Calculated properties

r2SCAN-D4//ωB97X-D3(BJ) (ωB97X-V for some structures) gives the gas-phase reaction Ru(C6H6) + Si(NH2)4 → RuH(NHSi(NH2)3)(C6H6) (second reactant: a molecular model of an amino group; surface modeled: silicon nitride) (remark: not checked against measurements; the new group bends back onto the metal, which a surface may not allow) a ΔH_rxn at 298 K of -221.4 kJ mol⁻¹. CCSD(T)//ωB97X-D3(BJ) predicts that the gas-phase silylation SiH2Cl2 + Si2Cl6 → SiHCl2SiCl3 + SiHCl3 (remark: not checked against measurements) has a ΔH_rxn at 298 K of 0.8 kJ mol⁻¹. ωB97M(2)//PBE0-D3(BJ) predicts that the gas-phase reaction TiCl4 + H2S → TiCl3(SH) + HCl (remark: not checked against measurements) has an enthalpy of reaction at 298 K of 51.7 kJ mol⁻¹. r2SCAN-D4//ωB97X-D3(BJ) predicts that the silyl-transfer reaction In(CH3)3 + SiHCl3 → In(SiCl3)(CH3)2 + CH4 in the gas phase (remark: not checked against measurements) has a ΔH_rxn at 298 K of -63.2 kJ mol⁻¹.